First-principles data

Compound & Symmetry & Functional & Density [g/cm³] & Energy above competing phases [meV/atom] & Cohesive energy [eV/atom] & experimental value \\
\hline
InBr & Pm$\bar{3}$m & r2SCAN+rVV10 & 5.35 & 47 & 2.76 & InBr (orthorhombic, Cmcm): density = 4.96 g/cm³ (298 K) \\